Computed values

r²SCAN gives a C dangling bond (backed by three Si) with As in place of the C near the interface of SiO2 on the polar faces of 4H-SiC (1.0 Å into the 4H-SiC from interface 2, the C face, (000-1), of 4H-SiC against SiO2) (remark: one site in one model; not checked against measurements) a passivation reaction energy (negative if exothermic) exchanging atoms with grey As and graphite (Fermi level at mid-gap of 4H-SiC) of -0.24 eV.